Computed values

According to DFT (r2SCAN), Yb1 Zn13 (Fm-3c, No. 226) has a nearest neighbours (Zn–Zn) of 2.50 Å and a nearest neighbours (Yb–Zn) of 3.48 Å. At the r²SCAN+rVV10 level, Cl6 Os1 (P-31m, No. 162) shows a nearest neighbours (Os–Cl) of 2.28 Å.